First-principles data

DD-PBE0 on HSE06 geometries run on indium gallium zinc oxide (InGaZnO4) (space group P2/m), lithium-for-zinc substitution neighboring a nitrogen-for-oxygen substitution (Li(Zn)–N(O)), Ga and Zn ordered in rows, charge -1, spin 1/2, on the O site with 2 Ga and 2 Zn at a mean 2.03 Å, about Cs symmetry, nucleus: N with 2 Ga at 1.90 Å and 1 Zn at 1.96 Å, part of the defect and with the most spin finished: isotropic ¹⁴N hfcc = 33.2 MHz, nitrogen-14 anisotropic hyperfine parameter (A∥ − a)/2 = 40.8 MHz, ¹⁴N nuclear quadrupole coupling constant = 4.36 MHz, spin-up minus spin-down electron count in the atom's Voronoi cell = 0.881 electrons
r2SCAN+rVV10 run on lone magnesium adatom on suspended monolayer 1H-WSe2 with one W vacancy and its entire first Se coordination shell of six atoms also vacant, at the site with the largest binding energy finished: perpendicular distance from the mid-plane of the sheet = 0.00 Å, QTAIM charge of Mg = 1.47 e, Hirshfeld atomic spin moment, Mg = 0.02 Bohr magnetons, M_tot = 2 Bohr magnetons, minimum Mg–W separation = 3.15 Å
DD-r2SCAN run on rutile tin(IV) oxide, silver-for-tin substitution (Ag(Sn)), most stable configuration of each charge state (remark: not checked against measurements) finished: V_rel (q = 0) = -1.2 Å3
HSE06 on r2SCAN geometries run on am-Ga2O3, O atom (bonded to 3 Ga at 1.82 to 1.91 Å), sample 1, generated by quenching, no defect introduced (remark: such values missed their lab check; a learned potential made the glass) finished: ¹⁷O C_Q = 6.38 MHz
DFT (r2SCAN) run on molybdenum (Mo) (space group Im-3m), O–vacancy complex, oxygen with 5 Mo in its first coordination shell finished: smallest ħω of the three localized O modes in a rigid host lattice = 45 meV, intermediate ħω of the three localized O modes in a rigid host lattice = 45 meV, energy of the highest of the three local vibrational modes of O in a frozen host lattice = 64 meV
optB88-vdW//rev-vdW-DF2 run on H2 adsorbed on Al/Ni-terminated NiAl(110) precovered with 7.5 Cl per nm², 0.94 nm² cell (remark: the same calculation in rev-vdW-DF2 missed its lab check on clean surfaces) finished: adsorption energy ΔE_ads (exothermic negative) = -0.11 eV
ωB97M-V//ωB97X-D3(BJ) run on gas-phase dissociative electron attachment e⁻ + GeMe3(CH2tBu) → GeMe2(CH2tBu)⁻ + CH3 (remark: not checked against measurements) finished: minimum energy thermochemically required for the reaction at 0 K = 2.05 eV
LAK on r2SCAN geometries run on amorphous InGaZnO_x (In/Ga/Zn molar ratio 1/3/2), Zn atom (neighbours O at 1.92, 2.01, 2.03 and 2.25 Å; H at 1.60 Å; nearest metal Zn at 2.81 Å; 1.6 Å from the defect) at interstitial H (charge 0; as H on metal; nearest metals Zn at 1.6 Å, Ga at 2.5 Å, Zn at 2.8 Å, Ga at 3.0 Å and In at 3.2 Å) (remark: a learned potential made the glass; the structure isn't a minimum in HSE06; this form is never the stable one in HSE06) finished: l = 0 component of the spin population in the atom's PAW augmentation sphere = 0.005 electrons, p-orbital spin population in the atom's PAW sphere = 0.006 electrons, d-orbital spin population in the atom's PAW sphere = 0.129 electrons